DFT results

Q: What does r²SCAN with independent particles and HSE06's gap, at long wavelengths give for Mn3TaO8 (Cmmm) (gap: HSE06, wavelength: 193, thickness: 500)?
A: The long-wave refractive index by independent particles is 2.73 and the long-wave birefringence by independent particles is 0.301.

Q: What does r²SCAN with independent particles and HSE06's gap, at long wavelengths give for Cs2RbHf3Ge3SbO16 (Cm) (gap: HSE06, wavelength: 589, thickness: 500)?
A: The long-wave refractive index by independent particles is 1.62 and the long-wave birefringence by independent particles is 0.009.

Task: estimate the r²SCAN with independent particles and HSE06's gap, at long wavelengths result for tetragonal Au₃GdO₆ (I4₁/a) (gap: HSE06, wavelength: 589, thickness: 500).
Answer: long-wave refractive index by independent particles 2.42 and long-wave birefringence by independent particles 0.194

Q: What does r²SCAN with independent particles and HSE06's gap, at long wavelengths give for triclinic ReRb₃O₅ (P1̄) (gap: HSE06, wavelength: 589, thickness: 500)?
A: The long-wave refractive index by independent particles is 1.75 and the long-wave birefringence by independent particles is 0.078.

Q: What does r²SCAN+rVV10 with independent particles and HSE06's gap, at long wavelengths give for orthorhombic HfBaTe₃ (Pnma) (gap: HSE06, wavelength: 248, thickness: 500)?
A: The long-wave refractive index by independent particles is 3.56 and the long-wave birefringence by independent particles is 0.756.

Task: estimate the r²SCAN with independent particles and PBE0's gap, at long wavelengths result for Ba7SrCaSi12O15(CN2)6N8 (P1) (gap: own, wavelength: 546, thickness: 500).
Answer: long-wave refractive index by independent particles 1.73 and long-wave birefringence by independent particles 0.201

Task: estimate the r²SCAN+U with independent particles and HSE06's gap, at long wavelengths result for CuTiO3 (P-1) (gap: HSE06, wavelength: 193, thickness: 500).
Answer: long-wave refractive index by independent particles 2.24 and long-wave birefringence by independent particles 0.238

Q: What does r²SCAN with independent particles and HSE06's gap, at long wavelengths give for triclinic WNb₅Li₅O₁₈ (P1) (gap: HSE06, wavelength: 546, thickness: 500)?
A: The long-wave refractive index by independent particles is 2.05 and the long-wave birefringence by independent particles is 0.246.